crystal, symmetry, case, method, result
GaAlSb2, Pmc21, -, PBEsol, electron effective mass 0.13 m_0
TaMo2, Fmmm, "+1.5% biaxial strain in the (001) plane, other dimensions held", PBE, computed energy gap 0.00 eV